{"compound": "two-atom system of uncharged Co and Mo in free space", "system": "head-on impact, CM-frame energies, lowest electronic state obtained", "method": "scalar-relativistic LDA", "remark": "not checked against measurements", "distance of closest approach (at 1000 eV) [Å]": 0.598, "distance of closest approach (at 3000 eV) [Å]": 0.4194}
{"compound": "SiH3Cl surface species on a NiSi2(111) slab with silicon termination", "method": "optB88-vdW//rev-vdW-DF2", "remark": "the same calculation in rev-vdW-DF2 missed its lab check on binding energies", "harmonic free energy of adsorption at 10 Pa (200 °C) [eV]": 0.72, "harmonic free energy of adsorption at 10 Pa (300 °C) [eV]": 0.93, "harmonic free energy of adsorption at 10 Pa (400 °C) [eV]": 1.13}
{"compound": "[Ce(SO4)2(OH)(H2O)3]⁻ in aqueous solution", "system": "distorted dodecahedral, singlet, ligand bound by 4 sulfuryl O; ligand, in any protonation state: sulfate", "method": "B3LYP-D4/C-PCM with no outer waters", "shortest bond length from Ce to the ligand's sulfuryl O [Å]": 2.382, "longest bond length from Ce to the ligand's sulfuryl O [Å]": 2.441, "bond length from Ce to hydroxide [Å]": 2.089, "shortest bond length from Ce to water [Å]": 2.519, "longest bond length from Ce to water [Å]": 2.537}
{"compound": "two-atom system of uncharged Rb and Xe in free space", "system": "spin-polarized (unrestricted), lowest state found", "method": "scalar-relativistic r²SCAN", "net number of unpaired spins (1.3 Å apart)": 3, "net number of unpaired spins (1.4 Å apart)": 1, "net number of unpaired spins (1.6 Å apart)": 1, "net number of unpaired spins (1.8 Å apart)": 1, "net number of unpaired spins (2 Å apart)": 1, "net number of unpaired spins (2.2 Å apart)": 1}